Simulation summary

r²SCAN+rVV10 gives MeOH adsorbed on bare α-Al2O3(1-102) (not dissociated, surface concentration 0.82E14 cm-2) a shortest O_ads–Al_surf bond distance of 1.91 Å, a shortest H···O hydrogen-bond distance in O-H···O, adsorbate as donor of 1.57 Å, a largest change in oxygen-hydrogen bond length on adsorption of 0.070 Å, a largest change in carbon-oxygen bond length on adsorption of 0.021 Å and a largest change in carbon-hydrogen bond length on adsorption of -0.007 Å.